DFT results

Crystal & System & Method & Remark & Molybdenum 3d5/2 electron binding energy below the Fermi level after calibration against a single experimental peak [eV] & Binding energy offset of the molybdenum 3d5/2 photoemission peak from the substrate's own peak [eV] \\
\hline
bare Mo(110) & surface Mo atom (bonded to 10 Mo, and to In of the adsorbate; level with the adsorbate-free surface's top heavy atom; one of 4 alike) beside reacted InMe3 (split into CH3In (on Mo) and 2 × CH3 (on Mo)), coverage 0.89 per nm² & RPBE ΔSCF on r²SCAN+rVV10 geometries & its lab check passed, but had no case like this; other products may be lower & 227.56 & -0.34 \\